DFT results

GGA-PBEsol predicts that MgZn3O4 in No. 38 (under uniaxial strain of -3.6% in the [010] direction, other dimensions fixed) has an elastic strain energy of 10.83 meV atom⁻¹ and a uniaxial stress (tension positive) of -7.908 GPa.

PBE+SOC gives lithium bromide in No. 194 ((10-10) biaxial strain, ε = -3%) an elastic strain energy of 6.928 meV atom⁻¹ and an average in-plane stress (tensile positive) of -1.867 GPa.

PBE+D3(BJ) gives MgZnO2 in No. 166 ((0001) in-plane biaxial strain of -1.5%, no out-of-plane cell relaxation) an elastic strain energy of 6.513 meV atom⁻¹ and an average in-plane stress (tensile positive) of -6.493 GPa.

PET-OMat-S+D3(BJ) (machine-learned potential) gives magnesium oxide in No. 225 ((111) in-plane biaxial strain of +4.5%, no out-of-plane cell relaxation) an elastic strain energy of 44.53 meV atom⁻¹ and an average in-plane stress (tensile positive) of 15.47 GPa.